Calculated properties

monoclinic NiCs3Cl5 (C2/m, #12) (transition: Néel) was studied in PBE force theorem, mean field, where its mean-field Néel temperature from the magnetic force theorem equals 88 K.
trigonal Cr2CCl2 (P-3m1, #164) (transition: Néel) was studied in PBE force theorem, mean field, where its mean-field Néel temperature from the magnetic force theorem equals 1887 K.
tetragonal AuFe2Mn (P4mm, #99) (transition: Néel) was studied in PBE force theorem, mean field, where its mean-field Néel temperature from the magnetic force theorem equals 1407 K.
tetragonal FeCsF4 (P4/mmm, #123) (transition: Néel) was studied in PBE force theorem, mean field, where its mean-field Néel temperature from the magnetic force theorem equals 907 K.
tetragonal PdMnRb2Cl6 (P4/mmm, #123) (transition: Néel) was studied in PBE force theorem, mean field, where its mean-field Néel temperature from the magnetic force theorem equals 572 K.
KPdCrF6 (Pmmm) (transition: Néel) was studied in PBE force theorem, mean field, where its mean-field Néel temperature from the magnetic force theorem equals 411 K.
ZnReF6 (P4/m) (transition: Néel) was studied in PBE force theorem, mean field, where its mean-field Néel temperature from the magnetic force theorem equals 536 K.
CsRuO3 (P-6m2) (transition: Néel) was studied in PBE force theorem, mean field, where its mean-field Néel temperature from the magnetic force theorem equals 290 K.
rhombohedral TcMnO3 (R3c, #161) (transition: Néel) was studied in PBE force theorem, mean field, where its mean-field Néel temperature from the magnetic force theorem equals 788 K.
Within PBE force theorem, mean field, hexagonal VCsF3 (P6_3/mmc, #194) (transition: Néel) is found to have a mean-field Néel temperature from the magnetic force theorem of 657 K.
orthorhombic MnO (Cmc2_1, #36) (transition: Néel) was studied in PBE force theorem, mean field, where its mean-field Néel temperature from the magnetic force theorem equals 883 K.
Within PBE force theorem, mean field, monoclinic RuAgF7 (P2_1, #4) (transition: Néel) is found to have a mean-field Néel temperature from the magnetic force theorem of 75 K.
tetragonal Fe4Ca2Ba2O9 (I4/mmm, #139) (transition: Néel) was studied in PBE force theorem, mean field, where its mean-field Néel temperature from the magnetic force theorem equals 1356 K.
La2Mn2Si2C (C2/m) (transition: Néel) was studied in PBE force theorem, mean field, where its mean-field Néel temperature from the magnetic force theorem equals 638 K.
Within PBE force theorem, mean field, tetragonal PdMnRb2F6 (P4/mmm, #123) (transition: Néel) is found to have a mean-field Néel temperature from the magnetic force theorem of 748 K.
Within PBE force theorem, mean field, rhombohedral VCrO3 (R-3, #148) (transition: Néel) is found to have a mean-field Néel temperature from the magnetic force theorem of 260 K.
Within PBE force theorem, mean field, K2Be2MnS4 (C2/c) (transition: Néel) is found to have a mean-field Néel temperature from the magnetic force theorem of 1546 K.
tetragonal MnLiAs (P4/nmm, #129) (transition: Néel) was studied in PBE force theorem, mean field, where its mean-field Néel temperature from the magnetic force theorem equals 1115 K.
tetragonal CoHgCsF6 (I-4m2, #119) (transition: Néel) was studied in PBE force theorem, mean field, where its mean-field Néel temperature from the magnetic force theorem equals 181 K.
Within PBE force theorem, mean field, tetragonal CuPd6FeMn2 (I-4m2, #119) (transition: Néel) is found to have a mean-field Néel temperature from the magnetic force theorem of 888 K.
Within PBE force theorem, mean field, monoclinic CoF3 (C2/c, #15) (transition: Néel) is found to have a mean-field Néel temperature from the magnetic force theorem of 248 K.